DFT results

orthorhombic Sc₈Ru₆CoRh (space group Cmmm), uniaxial strain ∥ [010]: +3% by DFT (r2SCAN) -> longest distance from Ru to its first shell of neighbours 2.785 Å, mean transverse strain -0.745 %